We ran r2SCAN+rVV10 with HSE06 band edges on a TiSi(001)/cubic ZnS(110) Schottky contact (remark: this method failed a lab check: a barrier's change between two metals on one substrate) and found that its electron barrier height is 1.33 eV and its hole barrier height is 2.08 eV.

When InTe(110)/Sr$_{2}$NI(10$\bar{1}$4) is calculated with r2SCAN+rVV10, the shortest film–substrate distance is 2.12 angstrom and the dipole-induced potential shift at the interface is 1.14 eV.

When Cu$_{3}$AsS$_{4}$(110)/BaHBr(001) is calculated with r2SCAN+rVV10, the separation work is 0.20 J m-2, the shortest film–substrate distance is 2.68 angstrom and the dipole-induced potential shift at the interface is 0.05 eV.

We ran HSE06+SOC on GaAs/Si0.03125Ge0.90625Sn0.0625 on Ge(110) (remark: this method failed a lab check: barrier for electrons) and found that its conduction band offset of Si$_{0.03125}$Ge$_{0.90625}$Sn$_{0.0625}$ with respect to GaAs is -0.084 eV.

When a Si(100)/CaMg$_{2}$Sb$_{2}$(0001) junction is calculated with r2SCAN+rVV10 with HSE06 band edges, the valence band offset of Si with respect to CaMg$_{2}$Sb$_{2}$ is 0.00 eV and the conduction band offset of Si with respect to CaMg$_{2}$Sb$_{2}$ is -0.06 eV.

We ran r2SCAN with HSE06 band edges on Hf5Ga3 on In2AsP(001) (remark: this method failed its lab check) and found that its electron barrier height is 0.01 eV and its hole barrier height is 0.74 eV.

We ran a dielectric-dependent hybrid+SOC on the β-Al1.5In0.25Ga0.25O3/β-(Al0.375Ga0.625)2O3 heterojunction on a (001) β-(Al0.375Ga0.625)2O3 substrate (remark: this method failed a lab check: barrier for holes) and found that its valence band offset of β-Al1.5In0.25Ga0.25O3 with respect to β-(Al0.375Ga0.625)2O3 is -0.185 eV.

We ran r2SCAN+rVV10 on CsAgO(110)/hexagonal GaN(11$\bar{2}$0) and found that its separation work is 0.59 J m-2, its shortest film–substrate distance is 1.90 angstrom and its dipole-induced potential shift at the interface is -2.27 eV.

When In$_{2}$AsP(110) covered by ErSi is calculated with r²SCAN, the interfacial energy γ is -0.08 J m-2.

When Si covered by Ga$_{0.6}$Hf$_{0.4}$O$_{1.7}$ is calculated with r²SCAN (remark: a learned potential made the glass; this method failed its lab check), the density of the dielectric is 6.637 g/cm3 and the insulator ε$_{∞}$ is 3.591.

We ran r2SCAN+rVV10 on an In(101)/zinc blende-type SiC(110) stack (remark: this method failed its lab check) and found that its ideal work of separation (W$_{sep}$) is 1.77 J m-2, its W$_{ad}$ (capped at 2γ_metal) is 1.03 J m-2 and its contact angle is 0 degrees. When In on SiC is measured, the work of adhesion is 0.175 J/m² (1073 K, liquid metal).

We ran r2SCAN+rVV10 on PrMg(100)/RbBr(100) (remark: this method failed a lab check: work of separation) and found that its separation work is 0.33 J m-2.